## hexagonal Os (space group P6<sub>3</sub>/mmc), H interstitial defect (H<sub>i</sub>), most stable position, H coordination: 6 Os, H source: H<sub>2</sub>(g)
r2SCAN+rVV10 on rescaled r2SCAN geometries results
solution energy without ZPE correction: 0.90 eV
solution energy E<sub>sol</sub> with r²SCAN ZPE: 0.93 eV

## cubic RuAl (space group Pm-3m), Ni substituting for Ru (Ni<sub>Ru</sub>), chemical potentials bounded by the elemental phases or spontaneous vacancy formation, competing compounds not considered
r2SCAN meta-GGA results
remark: not checked against measurements
dissolution energy of Ni from bulk Ni (Ru-rich): -0.27 eV
dissolution energy of Ni from bulk Ni (Al-rich): -1.69 eV

## TiN (space group Fm-3m), B trapped at a vacancy of Ti, B next to 3 N, including the vacancy's formation, B taken from α-rhombohedral B, removed Ti referred to the pure element
RPBE on rescaled r2SCAN geometries results
remark: not checked against measurements
solution energy without ZPE correction: 3.97 eV

## hydrogenated amorphous silicon carbonitride (SiCN:H) with 39% H (modelled as Si36N22C28H54), one triplet O2 molecule, at one cell's lowest site, centred 2.19 Å from the nearest atom of the undisturbed glass, closest contact O to H 2.48 Å
r2SCAN+rVV10 results
remark: not checked against measurements; the glass is a bond-switching model; the search can miss sites where the gas takes an electron or reacts
solution energy (relative to the free gas, negative if bound): -0.23 eV
ZPE correction to E<sub>sol</sub>: 0.02 eV

## amorphous ZrO2, one Ne atom, at one cell's lowest site, centred 2.37 Å from the nearest atom of the undisturbed glass, closest contact Ne to O 2.44 Å
rev-vdW-DF2 on r2SCAN+rVV10 geometries results
remark: not checked against measurements; a learned potential made the glass
solution energy (relative to the free gas, negative if bound): 0.40 eV

## extra In atom in methyl-doped organosilicate glass (SiCOH) at one CH3 to three Si, charge +2, Fermi level at the gap centre, ⟨lowest-energy site⟩ averaged over the simulation cells
r2SCAN+rVV10 on r2SCAN geometries results
remark: not checked against measurements; the glass is a bond-switching model
dissolution energy relative to bulk In: 4.09 eV
solution energy referenced to the isolated In atom: 1.44 eV

## tetragonal TiTaN<sub>2</sub> (space group I4<sub>1</sub>/amd), Mo substituting for Ti (Mo<sub>Ti</sub>), atomically ordered alloy
r2SCAN meta-GGA results
remark: not checked against measurements
dissolution energy of Mo with elemental bulk Mo and Ti as reference states: 3.03 eV

## glassy Ta<sub>2</sub>O<sub>5</sub>, one H2O molecule, deepest energy well in a single cell, centered 1.84 Å from the closest atom of the undisturbed matrix, with a closest contact of 1.55 Å between H and O
r2SCAN on r2SCAN+rVV10 geometries results
remark: not checked against measurements; a learned potential made the glass; bonds of the glass change; for the intact gas, which may also react with the glass
solution energy (relative to the free gas, negative if bound): -0.82 eV

## AuAl2 (space group Fm-3m), interstitial C, most stable site, C next to 4 Al and 1 Au, C taken from diamond
PBEsol on rescaled r2SCAN geometries results
remark: not checked against measurements
solution energy without ZPE correction: 3.33 eV

## tetragonal MoSi<sub>2</sub> (space group I4/mmm), Ge substituting for Si (Ge<sub>Si</sub>), chemical potentials bounded by the elemental phases or spontaneous vacancy formation, competing compounds not considered
PBEsol on r2SCAN geometries results
remark: not checked against measurements; may not be converged with the cell's size
dissolution energy of Ge from bulk Ge (Mo-rich): -0.23 eV
dissolution energy of Ge from bulk Ge (Si-rich): 0.67 eV

## interstitial Ru in amorphous Zr<sub>2</sub>Al<sub>2</sub>O<sub>7</sub>, charge 0 e, most stable site in each amorphous cell, cell-averaged
r2SCAN+rVV10 on r2SCAN geometries results
remark: not checked against measurements; a learned potential made the glass
dissolution energy relative to bulk Ru: 3.13 eV
solution energy referenced to the isolated Ru atom: -3.54 eV

## WN (space group Pm-3m), interstitial Mo
optB86b-vdW on r2SCAN geometries results
remark: not checked against measurements
dissolution energy of Mo, referenced to bulk Mo: 0.15 eV

## W (space group Im-3m), Br trapped at a vacancy, Br next to 14 W, including the vacancy's formation, Br taken from HBr with release of H2
PBEsol on rescaled r2SCAN geometries results
remark: not checked against measurements
solution energy without ZPE correction: 4.54 eV
solution energy E<sub>sol</sub> with r²SCAN ZPE: 4.52 eV

## amorphous SiBCN with 8% H (modelled as Si28B24N54C8H10), one NH3 molecule, at one cell's lowest site, centred 1.83 Å from the nearest atom of the undisturbed glass, closest contact N to Si 1.88 Å
r2SCAN+rVV10 results
remark: not checked against measurements; the glass is a bond-switching model; bonds of the glass change; for the intact gas, which may also react with the glass; counted from a lower form of the glass
solution energy (relative to the free gas, negative if bound): -2.51 eV
ZPE correction to E<sub>sol</sub>: 0.15 eV

## cubic Cu (space group Fm-3m), B interstitial defect (B<sub>i</sub>), lowest-energy site, B coordinated by 6 Cu, B from B<sub>2</sub>H<sub>6</sub> with H<sub>2</sub> released
r2SCAN meta-GGA results
remark: this method missed its lab check on heats of solution
solution energy without ZPE correction: 1.82 eV
E<sub>sol</sub> (with ZPE): 1.49 eV

## orthorhombic NiSi (space group Pnma), Cu substituting for Ni (Cu<sub>Ni</sub>)
RPBE on r2SCAN geometries results
remark: not checked against measurements
dissolution energy of Cu with elemental bulk Cu and Ni as reference states: 1.31 eV

## Ta5N6 (space group P63/mcm), interstitial Al
RPBE on r2SCAN geometries results
remark: not checked against measurements
dissolution energy of Al, referenced to bulk Al: 1.14 eV

## cubic Ni<sub>3</sub>Al (space group Pm-3m), bound F–vacancy pair, with the vacancy on the Al site,, F coordination: 1 Al + 2 Ni, one Ni shifted from Ni site to Al site, includes vacancy creation, reference states: gaseous F<sub>2</sub> for F, pure element for removed Al
r2SCAN+rVV10 on rescaled r2SCAN geometries results
remark: not checked against measurements; run without spin, though r2SCAN would give the crystal moments
solution energy without ZPE correction: 2.17 eV
solution energy E<sub>sol</sub> with r²SCAN ZPE: 2.18 eV

## an extra Ga atom in amorphous Al2O3, charge +1, Fermi level at mid-gap, mean over cells' lowest sites
r2SCAN+rVV10 on r2SCAN geometries results
remark: not checked against measurements; a learned potential made the glass
dissolution energy relative to bulk Ga: 0.56 eV
solution energy referenced to the isolated Ga atom: -2.47 eV

## organosilicate glass (SiCOH) with two methyl groups to three Si (modelled as Si27C18O45H54), one HCl molecule, at one cell's lowest site, centred 2.73 Å from the nearest atom of the undisturbed glass, closest contact H to O 1.92 Å
PBE0-D3(BJ) on r2SCAN+rVV10 geometries results
remark: not checked against measurements; the glass is a bond-switching model
solution energy (relative to the free gas, negative if bound): -0.51 eV

## a-SiN:H ([H] = 20 at.%, cell composition Si<sub>44</sub>N<sub>62</sub>H<sub>26</sub>), one Kr atom, deepest energy well in a single cell, centered 2.19 Å from the closest atom of the undisturbed matrix, with a closest contact of 2.49 Å between Kr and H
rev-vdW-DF2 on r2SCAN+rVV10 geometries results
remark: not checked against measurements; the glass is a bond-switching model
solution energy (relative to the free gas, negative if bound): 0.53 eV

## an extra Ru atom in amorphous Hf41Si11N48, relaxed from the largest voids, mean over sites
PBEsol on r2SCAN geometries results
remark: not checked against measurements; a learned potential made the glass
dissolution energy relative to bulk Ru: -0.09 eV

## cubic Ni (space group Fm-3m), vacancy-trapped carbon, ferromagnetic, C coordinated by 6 Ni, including the vacancy formation energy, referenced to CH<sub>4</sub> with H<sub>2</sub> released
r2SCAN on rescaled RPBE geometries results
remark: not checked against measurements; this functional tends to overestimate metals' moments
solution energy without ZPE correction: 3.78 eV
ZPE-corrected solution energy (ZPE from RPBE): 3.23 eV

## tetragonal TiAl<sub>3</sub> (space group I4/mmm), bound Cl–vacancy pair, with the vacancy on the Ti site,, Cl coordinated by 3 Ti and 9 Al, one Al displaced from its site onto the Ti sublattice, vacancy formation energy included, Cl from HCl with H<sub>2</sub> as by-product, removed Ti referenced to elemental Ti
r2SCAN+rVV10 on rescaled r2SCAN geometries results
remark: not checked against measurements
solution energy without ZPE correction: 3.91 eV
solution energy E<sub>sol</sub> with r²SCAN ZPE: 3.90 eV

## Be interstitial in hydrogenated amorphous silicon carbonitride (a-SiCN:H, 39 at.% H), charge +2, Fermi level at the gap centre, ⟨lowest-energy site⟩ averaged over the simulation cells
r2SCAN meta-GGA results
remark: not checked against measurements; the glass is a bond-switching model; the glass settled further in some cells
dissolution energy relative to bulk Be: 2.01 eV
solution energy referenced to the isolated Be atom: -1.79 eV

## amorphous SiO_x (x = 1.5) in a supercell of composition Si<sub>44</sub>O<sub>66</sub>, one H2 molecule, deepest energy well in a single cell, centered 2.84 Å from the closest atom of the undisturbed matrix, with a closest contact of 2.54 Å between H and O
rev-vdW-DF2 on r2SCAN+rVV10 geometries results
remark: not checked against measurements; the glass is a bond-switching model
solution energy (relative to the free gas, negative if bound): -0.11 eV

## tetragonal RuO<sub>2</sub> (space group P4<sub>2</sub>/mnm), bound H–vacancy pair, with the vacancy on the Ru site,, H neighboring 1 O, incl. Ru vacancy formation, μ_H from H<sub>2</sub>(g), μ_Ru from pure Ru
r2SCAN+rVV10 on rescaled r2SCAN geometries results
remark: not checked against measurements; run without spin, though r2SCAN would give the crystal moments; it has a very soft mode at the vacancy, so its vibrations are rough
solution energy E<sub>sol</sub> with r²SCAN ZPE: 2.48 eV

## extra Sb atom in amorphous fluorosilicate glass (SiOF) with 7% F, charge 0 e, most stable site in each amorphous cell, cell-averaged
HSE06 on r2SCAN geometries results
remark: not checked against measurements; the glass is a bond-switching model
solution energy referenced to the isolated Sb atom: 0.41 eV

## tetragonal CuAl<sub>2</sub> (space group I4/mcm), bound N–vacancy pair, with the vacancy on the Al site,, N with 4 neighboring Al, incl. vacancy formation, μ_N from NH<sub>3</sub> with H<sub>2</sub> released, μ_Al from pure Al
RPBE on rescaled r2SCAN geometries results
remark: not checked against measurements
solution energy without ZPE correction: 1.10 eV
solution energy E<sub>sol</sub> with r²SCAN ZPE: 0.70 eV

## tetragonal WSi<sub>2</sub> (space group I4/mmm), B interstitial defect (B<sub>i</sub>), ground-state configuration, B adjacent to 4 Si and 4 W, for B<sub>2</sub>H<sub>6</sub> reacting to give dissolved B and free H<sub>2</sub>
r2SCAN+rVV10 on rescaled r2SCAN geometries results
remark: not checked against measurements
solution energy without ZPE correction: 2.80 eV
solution energy E<sub>sol</sub> with r²SCAN ZPE: 2.47 eV

## orthorhombic MoN (space group Pnma), H interstitial defect (H<sub>i</sub>), H at its most stable position, relative to H<sub>2</sub> gas
RPBE on rescaled r2SCAN geometries results
remark: not checked against measurements; the defect's cell may have distorted, which slightly raises its energy
solution energy without ZPE correction: 2.08 eV
solution energy E<sub>sol</sub> with r²SCAN ZPE: 2.20 eV

## organosilicate glass (SiCOH) with CH2 as a quarter of its bridges (modelled as Si32C16O48H32), one CH4 molecule, at one cell's lowest site, centred 2.69 Å from the nearest atom of the undisturbed glass, closest contact H to H 2.36 Å
PBE0-D3(BJ) on r2SCAN+rVV10 geometries results
remark: not checked against measurements; the glass is a bond-switching model
solution energy (relative to the free gas, negative if bound): -0.36 eV